Calculated properties

crystal; symmetry; case; method; result; measured
tetragonal MnCoN; P4/mmm; (110) face; r2SCAN; γ_surf 1.29 J/m²; -
trigonal NiBTe₃; P3̄m1; -; r2SCAN+rVV10; cell volume per atom 23.0 Å3/atom; -
tetragonal CuNa₂SiO₄; P4₂/m; -; r2SCAN+U; cell volume per atom 12.4 Å3/atom; -
monoclinic WO₄B; C2/m; -; r2SCAN+U; "ρ 6.04 g/cm3; E_compound − E_competing phases 72 meV per atom"; -
orthorhombic NiSi₂N₃; Cmc2₁; -; r2SCAN; formation energy from the elements -0.81 eV/atom; -
FeGe2; I4/mcm; -; OFR2; "ρ 8.03 g/cm3; DOS at the Fermi level 0.19 per eV per atom"; density 7.7 g/cm³ (tetragonal)
tetragonal Cu₄Nb; I4/m; -; r2SCAN; magnetization M 0.00 Bohr magnetons per atom; -
orthorhombic GaCu₃O₆; Pnma; -; r2SCAN; calculated minimum direct energy gap 0.75 eV; -
orthorhombic B₆As; Cmce; -; derived from diffusion Monte Carlo on cohesion (with LDA's fixed nodes) and from the RPA on formation and cohesion (on r2SCAN's orbitals); RPA underestimate of E_coh 0.39 eV/atom; -
Sr3Fe2O5F2; I4/mmm; (001) surface; r2SCAN; γ_surf 0.53 J/m²; -
cubic ThGe; Fm3̄m; -; r2SCAN+rVV10; "ρ 9.04 g/cm3; E_compound − E_competing phases -134 meV per atom; cohesive energy per atom 6.11 eV/atom; DOS at the Fermi level 0.24 per eV per atom"; density 9.17 g/cm³ (theoretical)
Fe2As; Pmmn; -; r2SCAN+rVV10; magnetization M 1.86 Bohr magnetons per atom; -
fluorite-type SrCl2; Fm-3m; (331) surface; r2SCAN; γ_surf 0.29 J/m²; -
trigonal Y₂PtGeRu₂O₁₂; P312; -; r2SCAN+rVV10; magnetization M 0.00 Bohr magnetons per atom; -
tetragonal GaFe₅Mn₂N₈; I4/mmm; -; r2SCAN; formation energy from the elements -0.10 eV/atom; -
orthorhombic NbBiSrO₅; Pna2₁; -; r2SCAN; cell volume per atom 14.5 Å3/atom; -